* a-InGaZnO₄ at a low density of 5.53 g/cm³, In atom (neighbours O at 2.06, 2.19, 2.27 and 2.30 Å; nearest metal In at 3.19 Å; 2.27 Å from the defect) with the most spin in its sphere at an O vacancy (charge +1; the missing O was bonded to 1 In, 1 Ga and 1 Zn; nearest metals In at 2.3 Å, Zn at 2.3 Å, Ga at 2.6 Å, Zn at 3.2 Å and Zn at 3.4 Å): LAK on r²SCAN geometries (remark: a learned potential made the glass; it may ionize in a larger cell) integrated s spin density within the atom's PAW sphere 0.178 electrons, l = 1 projected spin population in the atom's PAW augmentation sphere 0.086 electrons, net spin of d character in the atom's projector augmented-wave sphere -0.009 electrons
* amorphous Ga2O3, H atom (neighbours Ga at 1.53 Å (which has 3 O); nearest O at 2.71 and 2.72 Å) at an O vacancy holding one H (charge 0; as H on metal; the missing O was bonded to 3 Ga; nearest metals Ga at 1.8 Å, Ga at 2.0 Å, Ga at 2.1 Å, Ga at 3.2 Å and Ga at 3.4 Å): DFT-r2SCAN (remark: a learned potential made the glass; this form is never the stable one in HSE06) integrated s spin density within the atom's PAW sphere 0.017 electrons